Nb2W2S5Se3 (P1), substitutional P on the Se site (site 1 of 3), sublattice concentration 1/6
functional: HSE06
remark: doubtful: it includes the strain energy of another functional's geometry
substitution energy: 1.5 eV

TaCo2Al (Fm-3m), substitutional Bi on the Ta site, sublattice concentration 1/8
functional: r2SCAN
substitution energy: 3.5 eV

CaYPt4Sn2 (P-6m2), substitutional Au on the Pt site (next to 3 Ca, 4 Pt, 3 Sn and 1 Y), sublattice concentration 1/16
functional: HSE06
substitution energy: 0.6 eV

KInBr3 (P-3), Ca substituting for K (9-fold site), 1 in 8
functional: PET-OMat-S+D3(BJ) (machine-learned potential)
substitution energy: -0.9 eV

PtNi2Al3 (P4/mmm), substitutional Pb on the Al site (14-fold site), sublattice concentration 1/12
functional: r2SCAN
remark: doubtful
substitution energy: 3.0 eV

Ga2Te5 (I4/m), substitutional Mn on the Te site (4-fold site), sublattice concentration 1/20
functional: PBEsol
substitution energy: 0.9 eV

ordered Cd0.125Zn0.875Te (P3m1), substitutional In on the Zn site (site 5 of 7), sublattice concentration 1/21
functional: r²SCAN+D3(BJ)
remark: doubtful: it includes the strain energy of another functional's geometry
substitution energy: 1.3 eV

Ti6Ga2C (P4/mmm), W substituting for Ti (12-fold site), 1 in 24
functional: PET-MAD-S 1.6 (machine-learned potential)
substitution energy: 0.7 eV

ScCuGa2 (P4/mmm), W substituting for Sc, 1 in 8
functional: r²SCAN+SOC
remark: doubtful: it includes the strain energy of another functional's geometry
substitution energy: 1.8 eV

Rb3FeO3 (C2/m), substitutional Co on the Fe site, sublattice concentration 1/6
functional: r²SCAN+rVV10
remark: doubtful: it includes the strain energy of another functional's geometry
substitution energy: 1.1 eV

Cs2WSBr5 (I4mm), substitutional As on the S site, sublattice concentration 1/4
functional: PBEsol
substitution energy: 1.6 eV

MgZnSn (Cmc2_1), substitutional Ga on the Zn site, sublattice concentration 1/8
functional: PET-OMat-S (machine-learned potential)
substitution energy: 0.1 eV

Ga6PSb5 (Pmm2), Cd substituting for Ga (site 3 of 4), 1 in 24
functional: HSE06
remark: doubtful
substitution energy: 1.0 eV

Ca3GeN (Pm-3m), substitutional Pb on the Ge site, sublattice concentration 1/8
functional: PBEsol
substitution energy: -0.2 eV

CaZnIn (P31m), Ga substituting for Zn, 1 in 9
functional: LDA
remark: doubtful: it includes the strain energy of another functional's geometry
substitution energy: -0.4 eV

Y2AuZn3Ga4 (C222), substitutional Al on the Ga site (site 1 of 3), sublattice concentration 1/12
functional: PBEsol
substitution energy: 0.1 eV

Mn4CrO8 (C2/m), substitutional Co on the Mn site (site 2 of 3), sublattice concentration 1/8
functional: r²SCAN+rVV10
remark: not the ground state
substitution energy: 1.9 eV

keithconnite (Pd20Te7), substitutional Se on the Te site (12-fold site), sublattice concentration 1/14
functional: PBEsol
substitution energy: 0.7 eV

Sc4BiTe2Se (P2/m), Cl substituting for Se, 1 in 4
functional: PET-OMat-S (machine-learned potential)
substitution energy: 0.9 eV

Th3P4-type Pa3As4, substitutional Sn on the As site, sublattice concentration 1/16
functional: r2SCAN
substitution energy: 2.0 eV

Sn2Ge2SSe7 (P1), substitutional Al on the Ge site (next to 6 Se), sublattice concentration 1/4
functional: vdW-DF3-opt1
remark: doubtful: it includes the strain energy of another functional's geometry
substitution energy: -1.4 eV

CrB-type ScSi (Cmcm), substitutional Na on the Sc site, sublattice concentration 1/14
functional: SG4
remark: doubtful: it includes the strain energy of another functional's geometry
substitution energy: 2.7 eV

Mg2CdHgTe4 (I-4), substitutional Bi on the Te site, sublattice concentration 1/16
functional: PBEsol+D3
remark: doubtful: it includes the strain energy of another functional's geometry
substitution energy: 2.0 eV

YAg8Al4 (C2/m), substitutional Tl on the Al site, sublattice concentration 1/8
functional: r2SCAN
substitution energy: 1.3 eV